Computed values

With DFT (r2SCAN), we obtain for monoclinic Ti8Nb2Os (space group C2/m, monoclinic) an elongation ratio of the Wulff shape of 1.07, a flatness of the Wulff polyhedron of 1.03, a fractional area of the dominant set of symmetry-equivalent faces on the Wulff polyhedron of 14.6 %, a Wulff-shape surface energy Σγ_hkl A_hkl/ΣA_hkl of 2.12 J/m², an energy of formation of a 5 nm nanocrystal of 0.149 eV/atom and a Wadell sphericity of the Wulff polyhedron of 0.96.
With DFT (r2SCAN), we obtain for tetragonal AgUF6 (space group P42/mcm, tetragonal) an elongation ratio of the Wulff shape of 1, a flatness of the Wulff polyhedron of 1.35, a Wulff-shape surface energy Σγ_hkl A_hkl/ΣA_hkl of 0.17 J/m², an energy of formation of a 5 nm nanocrystal of -3.157 eV/atom and a Wadell sphericity of the Wulff polyhedron of 0.886.
With r²SCAN+rVV10, we obtain for tetragonal Ni6CuAl (space group P4/mmm, tetragonal) an elongation ratio of the Wulff shape of 1, a flatness of the Wulff polyhedron of 1.01, a Wulff-shape surface energy Σγ_hkl A_hkl/ΣA_hkl of 2.478 J/m², an energy of formation of a 5 nm nanocrystal of 0.041 eV/atom and a Wadell sphericity of the Wulff polyhedron of 0.94.
Calculations on orthorhombic Gd2In3Sn3 (space group Pmmm, orthorhombic) with r²SCAN+rVV10 yield an elongation ratio of the Wulff shape of 1.01, a flatness of the Wulff polyhedron of 1.01, a Wulff-shape surface energy Σγ_hkl A_hkl/ΣA_hkl of 0.775 J/m², an energy of formation of a 5 nm nanocrystal of -0.369 eV/atom and a Wadell sphericity of the Wulff polyhedron of 0.91.
Calculations on monoclinic Sc2NiGe (space group P21/m, monoclinic) with r²SCAN+rVV10 yield an elongation ratio of the Wulff shape of 1.1, a flatness of the Wulff polyhedron of 1.07, a fractional area of the dominant set of symmetry-equivalent faces on the Wulff polyhedron of 29 %, a Wulff-shape surface energy Σγ_hkl A_hkl/ΣA_hkl of 1.498 J/m², an energy of formation of a 5 nm nanocrystal of -0.527 eV/atom and a Wadell sphericity of the Wulff polyhedron of 0.90.
With DFT (r2SCAN), we obtain for LaHfSbO6 (space group P312) an elongation ratio of the Wulff shape of 1, a flatness of the Wulff polyhedron of 1.23, a Wulff-shape surface energy Σγ_hkl A_hkl/ΣA_hkl of 1.09 J/m², an energy of formation of a 5 nm nanocrystal of -2.822 eV/atom and a Wadell sphericity of the Wulff polyhedron of 0.918.
With r²SCAN+rVV10, we obtain for tetragonal Pr4SbTe3 (space group I4/mmm, tetragonal) an elongation ratio of the Wulff shape of 1.05, a flatness of the Wulff polyhedron of 1, a Wulff-shape surface energy Σγ_hkl A_hkl/ΣA_hkl of 0.62 J/m², an energy of formation of a 5 nm nanocrystal of -1.482 eV/atom and a Wadell sphericity of the Wulff polyhedron of 0.82.
Calculations on trigonal Li2ZnGe3 (space group P3m1, trigonal) with r²SCAN+rVV10 yield an elongation ratio of the Wulff shape of 1, a flatness of the Wulff polyhedron of 1.03, a fractional area of the dominant set of symmetry-equivalent faces on the Wulff polyhedron of 27 %, a Wulff-shape surface energy Σγ_hkl A_hkl/ΣA_hkl of 0.858 J/m², an energy of formation of a 5 nm nanocrystal of -0.107 eV/atom and a Wadell sphericity of the Wulff polyhedron of 0.96.
With r²SCAN+rVV10, we obtain for orthorhombic Ca2BeAsP (space group Cmc21, orthorhombic) an elongation ratio of the Wulff shape of 1.015, a flatness of the Wulff polyhedron of 1.03, a fractional area of the dominant set of symmetry-equivalent faces on the Wulff polyhedron of 22 %, a Wulff-shape surface energy Σγ_hkl A_hkl/ΣA_hkl of 0.98 J/m², an energy of formation of a 5 nm nanocrystal of -0.936 eV/atom and a Wadell sphericity of the Wulff polyhedron of 0.96.
With r²SCAN+rVV10, we obtain for monoclinic SmCoC2 (space group Cc, monoclinic) an elongation ratio of the Wulff shape of 1.25, a flatness of the Wulff polyhedron of 1, a fractional area of the dominant set of symmetry-equivalent faces on the Wulff polyhedron of 25 %, a Wulff-shape surface energy Σγ_hkl A_hkl/ΣA_hkl of 1.99 J/m², an energy of formation of a 5 nm nanocrystal of -0.184 eV/atom and a Wadell sphericity of the Wulff polyhedron of 0.93.
With DFT (r2SCAN), we obtain for HfCrSi (space group Pnma) an elongation ratio of the Wulff shape of 1.02, a flatness of the Wulff polyhedron of 1.01, a fractional area of the dominant set of symmetry-equivalent faces on the Wulff polyhedron of 27 %, a Wulff-shape surface energy Σγ_hkl A_hkl/ΣA_hkl of 2.15 J/m², an energy of formation of a 5 nm nanocrystal of -0.330 eV/atom and a Wadell sphericity of the Wulff polyhedron of 0.95.
Calculations on tetragonal Fe13Ir3 (space group P4/mmm, tetragonal) with DFT (r2SCAN) yield an elongation ratio of the Wulff shape of 1.004, a flatness of the Wulff polyhedron of 1, a Wulff-shape surface energy Σγ_hkl A_hkl/ΣA_hkl of 2.62 J/m², an energy of formation of a 5 nm nanocrystal of 0.118 eV/atom and a Wadell sphericity of the Wulff polyhedron of 0.98.
With r²SCAN+rVV10, we obtain for rhombohedral LaScO3 (space group R-3c, rhombohedral) an elongation ratio of the Wulff shape of 1, a flatness of the Wulff polyhedron of 1.083, a fractional area of the dominant set of symmetry-equivalent faces on the Wulff polyhedron of 44 %, a Wulff-shape surface energy Σγ_hkl A_hkl/ΣA_hkl of 1.42 J/m², an energy of formation of a 5 nm nanocrystal of -3.727 eV/atom and a Wadell sphericity of the Wulff polyhedron of 0.94.
With r²SCAN+rVV10, we obtain for cubic Al8Sb7N (space group F-43m, cubic) an elongation ratio of the Wulff shape of 1, a flatness of the Wulff polyhedron of 1, a Wulff-shape surface energy Σγ_hkl A_hkl/ΣA_hkl of 0.528 J/m², an energy of formation of a 5 nm nanocrystal of -0.060 eV/atom and a Wadell sphericity of the Wulff polyhedron of 0.92.
Calculations on Th3P4-type U3As4 with r²SCAN+rVV10 yield an elongation ratio of the Wulff shape of 1, a flatness of the Wulff polyhedron of 1, a Wulff-shape surface energy Σγ_hkl A_hkl/ΣA_hkl of 1.34 J/m², an energy of formation of a 5 nm nanocrystal of -0.819 eV/atom, a Wadell sphericity of the Wulff polyhedron of 0.98 and an area fraction of {100} facets in the Wulff shape of 2.4 %.
With DFT (r2SCAN), we obtain for orthorhombic TaW (space group Cmmm, orthorhombic) an elongation ratio of the Wulff shape of 1.02, a flatness of the Wulff polyhedron of 1.018, a Wulff-shape surface energy Σγ_hkl A_hkl/ΣA_hkl of 3.11 J/m², an energy of formation of a 5 nm nanocrystal of 0.354 eV/atom and a Wadell sphericity of the Wulff polyhedron of 0.94.
Calculations on Li2ZnSnTe4 (space group I-42m) with r²SCAN+rVV10 (remark: with most of the surface rearranged) yield an elongation ratio of the Wulff shape of 1, a flatness of the Wulff polyhedron of 1.01, a fractional area of the dominant set of symmetry-equivalent faces on the Wulff polyhedron of 37 %, a Wulff-shape surface energy Σγ_hkl A_hkl/ΣA_hkl of 0.44 J/m², an energy of formation of a 5 nm nanocrystal of -0.527 eV/atom and a Wadell sphericity of the Wulff polyhedron of 0.96.
With DFT (r2SCAN), we obtain for La4Os6O19 (space group I23) (remark: with most of the surface rearranged) an elongation ratio of the Wulff shape of 1, a flatness of the Wulff polyhedron of 1, a Wulff-shape surface energy Σγ_hkl A_hkl/ΣA_hkl of 1.413 J/m², an energy of formation of a 5 nm nanocrystal of -1.956 eV/atom and a Wadell sphericity of the Wulff polyhedron of 0.98.
With r²SCAN+rVV10, we obtain for triclinic In5SnSb3Te (space group P1, triclinic) an elongation ratio of the Wulff shape of 1.06, a flatness of the Wulff polyhedron of 1.02, a Wulff-shape surface energy Σγ_hkl A_hkl/ΣA_hkl of 0.56 J/m², an energy of formation of a 5 nm nanocrystal of -0.041 eV/atom and a Wadell sphericity of the Wulff polyhedron of 0.941.
Calculations on orthorhombic DyCrSe3 (space group Pnma, orthorhombic) with r²SCAN+rVV10 yield an elongation ratio of the Wulff shape of 1.12, a flatness of the Wulff polyhedron of 1.38, a fractional area of the dominant set of symmetry-equivalent faces on the Wulff polyhedron of 20 %, a Wulff-shape surface energy Σγ_hkl A_hkl/ΣA_hkl of 0.73 J/m², an energy of formation of a 5 nm nanocrystal of -1.360 eV/atom and a Wadell sphericity of the Wulff polyhedron of 0.90.
Calculations on double perovskite Ca3WO6 with DFT (r2SCAN) yield an elongation ratio of the Wulff shape of 1.01, a flatness of the Wulff polyhedron of 1.05, a fractional area of the dominant set of symmetry-equivalent faces on the Wulff polyhedron of 20 %, a Wulff-shape surface energy Σγ_hkl A_hkl/ΣA_hkl of 1.17 J/m², an energy of formation of a 5 nm nanocrystal of -2.940 eV/atom and a Wadell sphericity of the Wulff polyhedron of 0.945.
With r²SCAN+rVV10, we obtain for cubic ordered Mg0.25Cd0.75Te (space group P-43m, cubic) an elongation ratio of the Wulff shape of 1, a flatness of the Wulff polyhedron of 1, a fractional area of the dominant set of symmetry-equivalent faces on the Wulff polyhedron of 88.8 %, a Wulff-shape surface energy Σγ_hkl A_hkl/ΣA_hkl of 0.40 J/m², an energy of formation of a 5 nm nanocrystal of -0.534 eV/atom and a Wadell sphericity of the Wulff polyhedron of 0.93.
With DFT (r2SCAN), we obtain for MgTaN2 (space group I41/amd) an elongation ratio of the Wulff shape of 1, a flatness of the Wulff polyhedron of 1.1, a fractional area of the dominant set of symmetry-equivalent faces on the Wulff polyhedron of 60 %, a Wulff-shape surface energy Σγ_hkl A_hkl/ΣA_hkl of 1.43 J/m², an energy of formation of a 5 nm nanocrystal of -1.157 eV/atom and a Wadell sphericity of the Wulff polyhedron of 0.81.
With DFT (r2SCAN), we obtain for CsCl-type ZrRh an elongation ratio of the Wulff shape of 1, a flatness of the Wulff polyhedron of 1, a Wulff-shape surface energy Σγ_hkl A_hkl/ΣA_hkl of 1.513 J/m², an energy of formation of a 5 nm nanocrystal of -0.581 eV/atom and a Wadell sphericity of the Wulff polyhedron of 0.94.